{"formula": "trigonal SnGe6C", "sg": "P3m1", "case": "neutral vacancy on the germanium sublattice (site 6 of 6), 32-atom supercell", "xc": "DFT-PBEsol", "mean outward relaxation of the nearest neighbours around the defect [Å]": -0.198, "largest displacement magnitude among host-lattice atoms [Å]": 0.564}
{"formula": "cubic CaCd3", "sg": "Pm-3m", "case": "(111) surface plane, 7.9 Å thick film", "xc": "DFT-PBEsol", "density of electronic states g(E) within roughly 0.2 eV on either side of the Fermi level [states/eV per atom]": 0.540}